Calculated properties

Calculations on ordered Sn0.125Si0.375Ge0.5 [#160] with DFT-PBEsol yield a lowest zone-center optical phonon frequency (negative if imaginary) of 44.53 1/cm.